Computed values

DFT-PBEsol predicts that the (1 0 0) surface of niobium tungsten silicide NbWSi4 [Cmmm] (4.6 Å slab) (remark: doubtful) has a density of states within about 0.2 eV of the Fermi energy of 0.730 states/eV per atom.
DFT-PBEsol gives BrCu4I3 [P-43m] a mass density of 5.937 g cm⁻³, a mean NN distance of 2.499 Å, a lattice parameter along the a axis of 5.847 Å, an I–neighbour distance averaged over the 4 closest atoms of 2.555 Å and a Br–neighbour distance averaged over the 4 closest atoms of 2.466 Å.
HSEsol gives GeSi5 [Imm2] a calculated energy band gap of 1.07 eV.
DFT-PBE gives a neutral C vacancy (site 4 of 4) in C4Si [R-3m] (70-atom cell, C-rich) (remark: doubtful: it includes the strain energy of another functional's geometry) a formation energy of 4.01 eV.